First-principles data

| Compound | Case | Method | Remark | Result |
|---|---|---|---|---|
| Ta-segregated Mo(110)/TiN(001) coincidence interface | area per solute 0.84 nm², supercell with 12:10 surface cells, rotation angle 26.2°, in-plane strains in TiN of -1.9% and -4.1% | r²SCAN | not checked against measurements; an idealized interface, with no sites tried inside the TiN; the fracture surfaces are metastable | fracture-surface segregation energy of a solute in Mo, from a bulk substitutional site to the Mo fracture surface, negative if bound -0.02 eV |
| Nb in the Σ5 (001) twist grain boundary of BCC Mo | Γ = 1/0.99 atoms/nm² | r²SCAN | not checked against measurements | FS segregation energy with the solute in its most stable site on either fracture surface, substitutional site in bulk Mo as zero (negative = bound) -0.16 eV |
| Sn at the Mo/β-Si3N4 coincidence phase boundary, (110) plane of Mo against (0001) plane of β-Si3N4 | area per solute 1.05 nm², supercell with 15:2 surface cells, rotation angle 19.5°, in-plane strains in Si3N4 of 3.6% and 1.5% | r²SCAN | not checked against measurements; an idealized interface, with no sites tried inside the Si3N4; the fracture surfaces are metastable | fracture-surface segregation energy of a solute in Mo, from a bulk substitutional site to the Mo fracture surface, negative if bound -2.45 eV |
| Nb at the Mo/SiO2 coincidence phase boundary, (110) plane of Mo against the O-terminated (0001) plane of α-quartz SiO2 | area per solute 1.19 nm², supercell with 17:6 surface cells, rotation angle 4.7°, in-plane strains in SiO2 of -0.9% and -4.3% | r²SCAN | not checked against measurements; an idealized interface, with no sites tried inside the SiO2; the partner has distorted; the conductor would break within itself first; the fracture surfaces are metastable; the bare oxygen-rich face may have a lower form | fracture-surface segregation energy of a solute in Mo, from a bulk substitutional site to the Mo fracture surface, negative if bound -0.19 eV |